Computed values

compound  space group  system  theory  N(E) within ~0.4 eV of EF [states/eV per atom]
BaFe2C2  I4/mmm  Mn substituting for Fe, 1 in 10  r²SCAN  0.741